With r2SCAN with HSE06 band edges, we obtain for the Zn vacancy in orthorhombic Mg₂ZnSeS₂ [Cmc2₁] a luminescence band width at room temperature for capture of an electron by the defect with charge -1 of 0.37 eV.
With r2SCAN+rVV10, we obtain for a statistically disordered mixed crystal of Pb₀.₅Mn₀.₅Se [Fm3̄m] an enthalpy of formation of -0.72 eV per atom.